DFT results

Calculations on orthorhombic SbC2N2F5 (space group Cmcm, orthorhombic) with diffusion Monte Carlo on cohesion (with LDA's fixed nodes) yield a cohesive energy by diffusion Monte Carlo of 4.39 eV per atom.
Calculations on BaSc2(SeO3)4 (space group P-1) with r²SCAN+rVV10 yield a volume of 15 Å³ per atom.
Calculations on orthorhombic Au2Ge (space group Pmma, orthorhombic) (without spin polarization) with DFT (r2SCAN) yield a density of 13.22 g/cm³, a cohesive energy of 3.53 eV/atom and a states at Fermi level of 0.238 per eV per atom.
Calculations on rhombohedral ScSmS2 (space group R-3m, rhombohedral) with DFT (r2SCAN) yield a volume of 20 Å³ per atom.